Within r2SCAN+rVV10, tetragonal CuPS3 in P42/mnm, no. 136 is found to have a formation energy of -0.30 eV per atom.
Within r²SCAN, Sc8C2N3 in C2/m is found to have a formation energy of -1.26 eV per atom.
Within r2SCANh, rhombohedral IrIn8Ga24P31 in R3m, no. 160 is found to have a formation energy of -0.45 eV per atom.
Within r2SCAN+rVV10, Ca2Ni3 in P-3m1 is found to have a formation energy of -0.06 eV per atom.
hexagonal ZrRe4N8 in P63/mmc, no. 194 was studied in r²SCAN, where its formation energy equals -0.45 eV per atom.
tetragonal CoV2O4 in I41/amd, no. 141 was studied in r2SCAN+U, where its formation energy equals -2.21 eV per atom.
Within r²SCAN, orthorhombic VZn in Cmme, no. 67 is found to have a formation energy of -0.07 eV per atom.
Within r²SCAN, GaSiCN in P3m1 is found to have a formation energy of -0.50 eV per atom.
Sc8ThN9 in P-3m1 was studied in r²SCAN, where its formation energy equals -2.07 eV per atom.
Within r²SCAN, orthorhombic Ca2ZrO4 in Pbam, no. 55 is found to have a formation energy of -3.50 eV per atom.
K3Na3Sb2O8 in P2 was studied in GGA-PBEsol, where its formation energy equals -1.64 eV per atom.
Within r²SCAN, trigonal Sc6Ge3N8 in P-3m1, no. 164 (spin-restricted) is found to have a formation energy of -1.39 eV per atom.
Within r2SCAN+rVV10, Sc2Se3 in R-3c is found to have a formation energy of -1.93 eV per atom.
CdGeTeO6 in P312 was studied in r²SCAN, where its formation energy equals -1.44 eV per atom.
Within r²SCAN, tetragonal Sr2CaF6 in I4/mmm, no. 139 is found to have a formation energy of -4.23 eV per atom.
Within r²SCAN, rhombohedral NaTi3O2N2 in R-3m, no. 166 is found to have a formation energy of -2.34 eV per atom.
SnTe2 in Pa-3 was studied in r²SCAN, where its formation energy equals -0.11 eV per atom.
orthorhombic Ca3La2Th4Sb9 in Immm, no. 71 was studied in r²SCAN, where its formation energy equals -1.28 eV per atom.
triclinic PbSbF7 in P-1, no. 2 was studied in r²SCAN, where its formation energy equals -2.57 eV per atom.
Within HSE, Be2PCl in Pna21 is found to have a formation energy of -0.65 eV per atom.
Within r²SCAN, orthorhombic Cs2CuNbTe4 in Fddd, no. 70 is found to have a formation energy of -0.84 eV per atom.
Ce3N4 in I-43d was studied in HSE, where its formation energy equals -1.21 eV per atom.
ScTa2WC4 in P4/mmm was studied in r²SCAN, where its formation energy equals -0.53 eV per atom.
orthorhombic ZrZnSi in Pnma, no. 62 was studied in r²SCAN, where its formation energy equals -0.62 eV per atom.